Relaxed structures from a DFT study of the reaction N-H* + TiBr4 → N-TiBr3* + HBr (first ligand exchange) on β-Si3N4(0001) with 6.0 NH2 and 6.0 NH per nm²

They can include metastable forms, forms that only their symmetry keeps from distorting, and reference structures, such as a clean host or a free molecule. Many lattices were held, and may come from another functional. Learned potentials proposed many of the starting structures, and made any amorphous part.

A slab (3 Br, 44 H, 69 N, 45 Si and 1 Ti atoms), relaxed in r2SCAN+rVV10 with the first 60 atoms held:
162
Lattice="13.1581 0 0 -6.5791 11.3953 0 0 0 25" pbc="T T F"
H 10.907 0.976 6
H 6.859 1.361 6
H 1.971 1.461 6
H 4.328 4.775 6
H 0.28 5.159 6
H 8.55 5.26 6
H -2.251 8.573 6
H 6.859 8.958 6
H 1.971 9.058 6
H 4.546 1.866 6.36
H -0.657 2.727 6.36
H 9.268 3.005 6.359
H -2.033 5.664 6.36
H 5.922 6.525 6.36
H 2.69 6.803 6.359
H 4.546 9.463 6.36
H -0.657 10.323 6.36
H -3.89 10.602 6.359
N 8.772 0 7.197
Si 10.487 0.212 7.197
Si 7.731 1.378 7.197
Si 1.52 2.207 7.197
N -0.203 2.392 7.197
N 4.609 2.426 7.197
N 8.752 2.779 7.197
N 2.193 3.798 7.197
Si 3.908 4.011 7.197
Si 1.152 5.177 7.197
Si 8.099 6.006 7.197
N -1.97 6.225 7.197
N 6.376 6.19 7.197
N 2.173 6.577 7.197
N -4.386 7.597 7.197
Si -2.672 7.809 7.197
Si 7.731 8.975 7.197
Si 1.52 9.804 7.197
N -0.203 9.989 7.197
N 4.609 10.023 7.197
N -4.406 10.375 7.197
N 4.386 0 8.649
N 10.985 1.02 8.649
N 1.97 1.372 8.649
N 6.782 1.406 8.649
Si 5.059 1.591 8.649
Si -1.152 2.42 8.649
Si 9.251 3.586 8.649
N -2.193 3.798 8.649
N 4.406 4.818 8.649
N 0.203 5.205 8.649
N 8.549 5.171 8.649
Si -1.52 5.39 8.649
Si 5.427 6.218 8.649
Si 2.672 7.384 8.649
N 4.386 7.597 8.649
N -2.173 8.617 8.649
N 1.97 8.969 8.649
N 6.782 9.003 8.649
Si 5.059 9.188 8.649
Si -1.152 10.017 8.649
Si -3.908 11.183 8.649
Si 10.493 0.201 10.103
Si 7.738 1.391 10.104
Si 1.504 2.207 10.102
N -0.22 2.391 10.094
N 4.619 2.414 10.095
N 8.761 2.791 10.093
N 2.191 3.799 10.129
Si 3.913 3.998 10.101
Si 1.157 5.187 10.101
Si 8.088 6.007 10.102
N -1.962 6.213 10.093
N 6.362 6.19 10.092
N 2.185 6.588 10.095
N -4.386 7.598 10.131
Si -2.665 7.799 10.103
Si 7.739 8.988 10.103
Si 1.503 9.805 10.098
N -0.22 9.988 10.096
N 4.615 10.009 10.097
N -4.4 10.392 10.095
N 2.192 11.393 10.136
Si 2.68 7.399 11.545
N 4.384 0.003 11.645
N 10.987 1.001 11.557
N 1.953 1.381 11.556
N 6.798 1.418 11.557
Si 5.079 1.587 11.557
Si -1.164 2.408 11.557
Si 9.246 3.601 11.556
N -2.192 3.799 11.643
N 4.406 4.806 11.552
N 0.216 5.235 11.555
N 8.531 5.173 11.554
Si -1.509 5.388 11.555
Si 5.423 6.204 11.554
N 4.392 7.597 11.649
N -2.168 8.6 11.557
N 1.946 8.965 11.556
N 6.797 9.018 11.557
Si 5.08 9.187 11.558
Si -1.17 10.007 11.556
Si -3.915 11.202 11.558
N -0.152 2.431 12.931
N 4.566 2.455 12.935
N 8.756 2.721 12.933
N 6.426 6.217 12.934
N -2.024 6.253 12.934
N -0.163 10.03 12.939
N 4.557 10.056 12.934
N -4.409 10.328 12.94
Si 10.477 0.238 13.03
Si 7.717 1.369 13.031
Si 1.54 2.216 13.019
Si 3.903 4.022 13.016
Si 1.134 5.158 13.02
Si 8.121 6.006 13.02
N 2.199 6.53 12.962
Si -2.683 7.827 13.024
Si 7.725 8.963 13.023
Si 1.524 9.825 12.999
N 2.197 3.81 13.171
N 8.77 7.598 13.178
N 2.191 11.391 13.2
H 3.025 6.341 13.547
H 4.158 1.824 13.627
H 9.509 2.678 13.622
H -0.494 3.105 13.619
H -2.443 5.619 13.617
H 6.085 6.896 13.615
H -3.652 10.282 13.625
H -0.503 10.706 13.625
H 4.297 9.434 13.693
H 1.903 7.814 14.02
N 10.913 1.164 14.411
N 6.717 1.303 14.423
N 2.107 1.393 14.424
N 4.327 4.953 14.403
N 0.124 5.096 14.41
N 8.682 5.175 14.422
N -2.251 8.73 14.425
N 1.941 8.825 14.385
N 6.725 8.886 14.429
H 11.895 1.374 14.533
H -0.553 5.84 14.518
H 1.799 0.442 14.569
H 6.053 2.044 14.591
H 8.376 4.223 14.571
H 5.3 5.169 14.567
H -1.28 8.956 14.591
H 6.115 9.664 14.641
H 10.504 0.836 15.277
H 7.14 0.963 15.276
H 2.062 1.931 15.28
H 3.837 4.734 15.26
H 0.627 4.948 15.276
H 8.66 5.71 15.28
H -2.709 8.451 15.282
H 7.198 8.572 15.266
Ti 2.064 8.892 16.18
Br 4.081 9.96 16.835
Br 2.075 6.685 17.025
Br 0.203 10.108 16.989

A slab (3 Br, 44 H, 69 N, 45 Si and 1 Ti atoms), relaxed in r2SCAN+rVV10 with the first 60 atoms held:
162
Lattice="13.1581 0 0 -6.5791 11.3953 0 0 0 25" pbc="T T F"
H 10.907 0.976 6
H 6.859 1.361 6
H 1.971 1.461 6
H 4.328 4.775 6
H 0.28 5.159 6
H 8.55 5.26 6
H -2.251 8.573 6
H 6.859 8.958 6
H 1.971 9.058 6
H 4.546 1.866 6.36
H -0.657 2.727 6.36
H 9.268 3.005 6.359
H -2.033 5.664 6.36
H 5.922 6.525 6.36
H 2.69 6.803 6.359
H 4.546 9.463 6.36
H -0.657 10.323 6.36
H -3.89 10.602 6.359
N 8.772 0 7.197
Si 10.487 0.212 7.197
Si 7.731 1.378 7.197
Si 1.52 2.207 7.197
N -0.203 2.392 7.197
N 4.609 2.426 7.197
N 8.752 2.779 7.197
N 2.193 3.798 7.197
Si 3.908 4.011 7.197
Si 1.152 5.177 7.197
Si 8.099 6.006 7.197
N -1.97 6.225 7.197
N 6.376 6.19 7.197
N 2.173 6.577 7.197
N -4.386 7.597 7.197
Si -2.672 7.809 7.197
Si 7.731 8.975 7.197
Si 1.52 9.804 7.197
N -0.203 9.989 7.197
N 4.609 10.023 7.197
N -4.406 10.375 7.197
N 4.386 0 8.649
N 10.985 1.02 8.649
N 1.97 1.372 8.649
N 6.782 1.406 8.649
Si 5.059 1.591 8.649
Si -1.152 2.42 8.649
Si 9.251 3.586 8.649
N -2.193 3.798 8.649
N 4.406 4.818 8.649
N 0.203 5.205 8.649
N 8.549 5.171 8.649
Si -1.52 5.39 8.649
Si 5.427 6.218 8.649
Si 2.672 7.384 8.649
N 4.386 7.597 8.649
N -2.173 8.617 8.649
N 1.97 8.969 8.649
N 6.782 9.003 8.649
Si 5.059 9.188 8.649
Si -1.152 10.017 8.649
Si -3.908 11.183 8.649
Si 10.493 0.201 10.103
Si 7.738 1.391 10.104
Si 1.505 2.208 10.102
N -0.22 2.391 10.094
N 4.619 2.415 10.095
N 8.76 2.791 10.093
N 2.191 3.799 10.13
Si 3.913 3.998 10.101
Si 1.157 5.188 10.101
Si 8.088 6.007 10.102
N -1.963 6.212 10.093
N 6.362 6.19 10.092
N 2.185 6.588 10.095
N -4.385 7.598 10.13
Si -2.665 7.798 10.103
Si 7.739 8.988 10.102
Si 1.503 9.805 10.098
N -0.22 9.989 10.096
N 4.614 10.009 10.097
N -4.4 10.391 10.095
N 2.192 11.393 10.136
Si 2.68 7.399 11.546
N 4.383 0.003 11.646
N 10.987 1.002 11.557
N 1.954 1.381 11.555
N 6.797 1.418 11.557
Si 5.078 1.587 11.557
Si -1.164 2.408 11.557
Si 9.247 3.601 11.556
N -2.192 3.8 11.643
N 4.407 4.806 11.552
N 0.216 5.236 11.556
N 8.533 5.174 11.554
Si -1.508 5.388 11.556
Si 5.424 6.204 11.554
N 4.392 7.597 11.65
N -2.168 8.601 11.557
N 1.947 8.965 11.556
N 6.796 9.016 11.556
Si 5.08 9.187 11.558
Si -1.17 10.008 11.555
Si -3.915 11.202 11.558
N -0.152 2.431 12.931
N 4.567 2.455 12.936
N 8.756 2.722 12.934
N 6.426 6.216 12.935
N -2.024 6.253 12.934
N -0.162 10.032 12.937
N 4.557 10.058 12.934
N -4.41 10.328 12.939
Si 10.477 0.239 13.029
Si 7.718 1.37 13.03
Si 1.541 2.216 13.019
Si 3.904 4.022 13.016
Si 1.134 5.159 13.021
Si 8.121 6.006 13.02
N 2.198 6.532 12.964
Si -2.683 7.828 13.024
Si 7.724 8.962 13.023
Si 1.524 9.827 12.998
N 2.197 3.811 13.171
N -4.388 7.598 13.178
N 2.191 11.392 13.199
H 3.025 6.341 13.547
H 4.158 1.824 13.626
H 9.509 2.68 13.623
H -0.493 3.106 13.618
H -2.444 5.619 13.617
H 6.085 6.895 13.617
H -3.655 10.285 13.625
H -0.502 10.709 13.623
H 4.298 9.435 13.694
H 1.902 7.816 14.022
N 10.914 1.164 14.411
N 6.718 1.302 14.423
N 2.11 1.394 14.423
N 4.328 4.952 14.403
N 0.124 5.094 14.41
N 8.683 5.177 14.423
N -2.25 8.733 14.423
N 1.94 8.828 14.385
N 6.724 8.887 14.428
H 11.895 1.376 14.533
H -0.555 5.836 14.52
H 1.799 0.443 14.571
H 6.054 2.043 14.59
H 8.376 4.226 14.573
H 5.301 5.167 14.569
H -1.279 8.958 14.586
H 6.116 9.666 14.64
H 10.507 0.833 15.277
H 7.148 0.971 15.276
H 2.071 1.933 15.278
H 3.834 4.738 15.258
H 0.625 4.941 15.276
H 8.66 5.714 15.28
H -2.706 8.453 15.281
H 7.199 8.576 15.266
Ti 2.059 8.899 16.18
Br 4.07 9.977 16.838
Br 2.103 6.687 17.01
Br 0.188 10.098 16.993
